formula  case  functional  pull-back force on F at 6.54 fs [eV/Å]  pull-back force on F at 14.17 fs [eV/Å]  pull-back force on F at 23.44 fs [eV/Å]  pull-back force on F at 32.68 fs [eV/Å]  pull-back force on F at 47.93 fs [eV/Å]  pull-back force on F at 62.62 fs [eV/Å]
fluorinated anatase TiO2(001), with 4.7 terminal F per nm²  recoil ejection of F from the surface, kick along the outward normal to the F atom, which has 1 F-Ti bond to the surface and is outermost, 1.28 nm² cell at 0 K, one trajectory after a recoil of 7.188 eV  r2SCAN molecular dynamics  3.76  3.19  2.20  1.36  0.66  0.37